Calculated properties

Compound	Case	Functional	Remark	kL (300 K, defect conc. 1e17 cm⁻³) [W/m-K]	Phonon heat conductivity for 1 × 10¹⁸ defects per cubic centimetre at 300 K [W/m-K]	κL at 300 K with 1 × 10¹⁹ defects/cm³ [W/m-K]	Lattice thermal conductivity κL (300 K, 1e20 defects/cm³) [W/m-K]
3C-SiC	Mn on C's site, charge +1, 2 unpaired electrons, Mn relaxed off the site, like an interstitial beside a vacancy, no free-carrier scattering	PBEsol (partly with r2SCAN force constants) + T-matrix and Boltzmann transport	the same calculation in r2SCAN missed its lab check on dopants that give free carriers; the defect's scattering is probably a little low; leaves out scattering by the defect's spin or reorientation; may not be converged in the phonon mesh; from a small supercell, whose images affect the defect strongly	480	456	341	164